With r2SCAN with HSE06's shift, we obtain for melt-quenched amorphous 77.3SiO$_2$–22.7Y$_2$O$_3$ (mol%) (remark: a learned potential made the glass) a calculated Tauc gap of 6.46 eV and a refractive index n at λ = 633 nm of 1.667.

Calculations on melt-quenched amorphous Ge$_{16}$Sb$_9$S$_{50}$Te$_{25}$ with r2SCAN with HSE06's shift (remark: a learned potential made the glass; this method failed a lab check: Tauc gap, between like materials) yield a calculated Tauc gap of 1.14 eV.

Calculations on melt-quenched amorphous Si$_{0.69}$Al$_{0.31}$O$_{1.532}$N$_{0.209}$ with r2SCAN with HSE06's shift (remark: a learned potential made the glass) yield a calculated Tauc gap of 6.04 eV and a refractive index n at λ = 633 nm of 1.578.

Calculations on melt-quenched amorphous Si$_{0.78}$La$_{0.22}$O$_{1.046}$N$_{0.563}$ with r2SCAN with HSE06's shift (remark: a learned potential made the glass) yield a calculated Tauc gap of 4.98 eV and a refractive index n at λ = 633 nm of 1.813.

With r2SCAN with HSE06's shift, we obtain for melt-quenched amorphous Ge$_{27}$As$_{15}$S$_{30}$Te$_{28}$ (remark: a learned potential made the glass; this method failed a lab check: Tauc gap, between like materials) a calculated Tauc gap of 0.805 eV.

Calculations on melt-quenched amorphous Ge$_{28}$Te$_{48}$Se$_{24}$ with r2SCAN with HSE06's shift (remark: a learned potential made the glass; this method failed a lab check: Tauc gap, between like materials) yield a calculated Tauc gap of 0.887 eV.

Calculations on melt-quenched amorphous 93SiO$_2$–7B$_2$O$_3$ (mol%) with r2SCAN with HSE06's shift (remark: a learned potential made the glass) yield a calculated Tauc gap of 8.22 eV and a refractive index n at λ = 633 nm of 1.461.

With r2SCAN with HSE06's shift, we obtain for melt-quenched amorphous Si$_{0.7}$Al$_{0.3}$O$_{1.126}$N$_{0.483}$ (remark: a learned potential made the glass) a calculated Tauc gap of 5.60 eV and a refractive index n at λ = 633 nm of 1.701.

Calculations on melt-quenched amorphous Ga$_{25}$In$_{15}$Se$_{60}$ with r2SCAN with HSE06's shift (remark: a learned potential made the glass; this method failed a lab check: Tauc gap, between like materials) yield a calculated Tauc gap of 1.72 eV.

With r2SCAN with HSE06's shift, we obtain for melt-quenched amorphous 36.5Ta$_2$O$_5$–54TiO$_2$–9.5Bi$_2$O$_3$ (mol%) (remark: a learned potential made the glass) a calculated Tauc gap of 4.18 eV and a refractive index n at λ = 633 nm of 2.236.

With r2SCAN with HSE06's shift, we obtain for melt-quenched amorphous Ge$_{15}$Te$_{50}$Se$_{35}$ (remark: a learned potential made the glass; this method failed a lab check: Tauc gap, between like materials) a calculated Tauc gap of 1.00 eV.

With r2SCAN with HSE06's shift, we obtain for amorphous Si69Ca31 oxynitride with 50% N (remark: a learned potential made the glass) a calculated Tauc gap of 4.97 eV and a refractive index n at λ = 633 nm of 1.820.

With r2SCAN with HSE06's shift, we obtain for melt-quenched amorphous 74.2HfO$_2$–18.2Nb$_2$O$_5$–7.5Y$_2$O$_3$ (mol%) (remark: a learned potential made the glass) a calculated Tauc gap of 4.43 eV and a refractive index n at λ = 633 nm of 2.131.

With r2SCAN with HSE06's shift, we obtain for melt-quenched amorphous Al$_{0.5}$Si$_{0.28}$Y$_{0.12}$B$_{0.1}$O$_{0.656}$N$_{0.656}$ (remark: a learned potential made the glass) a calculated Tauc gap of 4.58 eV and a refractive index n at λ = 633 nm of 1.893.

Calculations on melt-quenched amorphous 89HfO$_2$–4.7Lu$_2$O$_3$–6.3SrO (mol%) with r2SCAN with HSE06's shift (remark: a learned potential made the glass) yield a calculated Tauc gap of 5.52 eV and a refractive index n at λ = 633 nm of 2.054.

Calculations on melt-quenched amorphous 42.9ZnO–31.4GeO$_2$–20.9WO$_3$–4.7In$_2$O$_3$ (mol%) with r2SCAN with HSE06's shift (remark: a learned potential made the glass) yield a calculated Tauc gap of 3.91 eV and a refractive index n at λ = 633 nm of 1.928.

Calculations on melt-quenched amorphous Si$_{31}$Te$_{69}$ with r2SCAN with HSE06's shift (remark: a learned potential made the glass; this method failed a lab check: Tauc gap, between like materials) yield a calculated Tauc gap of 1.17 eV.

Calculations on amorphous Zn50Ge29W16Si5 oxide with r2SCAN with HSE06's shift (remark: a learned potential made the glass) yield a calculated Tauc gap of 4.05 eV and a refractive index n at λ = 633 nm of 1.846.

With r2SCAN with HSE06's shift, we obtain for melt-quenched amorphous Si$_{20}$Te$_{50}$S$_{30}$ (remark: a learned potential made the glass; this method failed a lab check: Tauc gap, between like materials) a calculated Tauc gap of 0.811 eV.

Calculations on melt-quenched amorphous Si$_{0.91}$Al$_{0.09}$O$_{1.374}$N$_{0.387}$ with r2SCAN with HSE06's shift (remark: a learned potential made the glass) yield a calculated Tauc gap of 5.77 eV and a refractive index n at λ = 633 nm of 1.606.

With r2SCAN with HSE06's shift, we obtain for melt-quenched amorphous 81.7TiO$_2$–18.3Bi$_2$O$_3$ (mol%) (remark: a learned potential made the glass) a calculated Tauc gap of 3.71 eV and a refractive index n at λ = 633 nm of 2.432.

With r2SCAN with HSE06's shift, we obtain for melt-quenched amorphous Sn$_{15}$Se$_{85}$ (remark: a learned potential made the glass; this method failed a lab check: Tauc gap, between like materials) a calculated Tauc gap of 1.41 eV.

With r2SCAN with HSE06's shift, we obtain for melt-quenched amorphous 28.2B$_2$O$_3$–50SiO$_2$–21.8CaO (mol%) (remark: a learned potential made the glass) a calculated Tauc gap of 7.16 eV and a refractive index n at λ = 633 nm of 1.542.

With r2SCAN with HSE06's shift, we obtain for melt-quenched amorphous 33.3Nb$_2$O$_5$–66.7ZrO$_2$ (mol%) (remark: a learned potential made the glass) a calculated Tauc gap of 4.34 eV and a refractive index n at λ = 633 nm of 2.200.

With r2SCAN with HSE06's shift, we obtain for melt-quenched amorphous 78.8SiO$_2$–21.2B$_2$O$_3$ (mol%) (remark: a learned potential made the glass) a calculated Tauc gap of 8.22 eV and a refractive index n at λ = 633 nm of 1.453.

Calculations on melt-quenched amorphous B$_{0.52}$Si$_{0.48}$O$_{1.16}$N$_{0.387}$ with r2SCAN with HSE06's shift (remark: a learned potential made the glass) yield a calculated Tauc gap of 5.04 eV and a refractive index n at λ = 633 nm of 1.595.

Calculations on melt-quenched amorphous As$_{40}$Se$_{50}$Te$_{10}$ with r2SCAN with HSE06's shift (remark: a learned potential made the glass; this method failed a lab check: Tauc gap, between like materials) yield a calculated Tauc gap of 1.27 eV.

With r2SCAN with HSE06's shift, we obtain for amorphous Si73B27 oxynitride with 71% N (remark: a learned potential made the glass) a calculated Tauc gap of 4.57 eV and a refractive index n at λ = 633 nm of 1.858.

With r2SCAN with HSE06's shift, we obtain for amorphous Si67K17Y16 oxide (remark: a learned potential made the glass) a calculated Tauc gap of 6.38 eV and a refractive index n at λ = 633 nm of 1.565.

Calculations on melt-quenched amorphous Si$_{0.44}$Al$_{0.36}$Y$_{0.2}$O$_{1.251}$N$_{0.313}$ with r2SCAN with HSE06's shift (remark: a learned potential made the glass) yield a calculated Tauc gap of 5.15 eV and a refractive index n at λ = 633 nm of 1.773.

With r2SCAN with HSE06's shift, we obtain for amorphous Ge40As25Se30Te5 (remark: a learned potential made the glass; this method failed a lab check: Tauc gap, between like materials) a calculated Tauc gap of 0.613 eV.

With r2SCAN with HSE06's shift, we obtain for melt-quenched amorphous 66.7SiO$_2$–29.3B$_2$O$_3$–4P$_2$O$_5$ (mol%) (remark: a learned potential made the glass) a calculated Tauc gap of 8.03 eV and a refractive index n at λ = 633 nm of 1.464.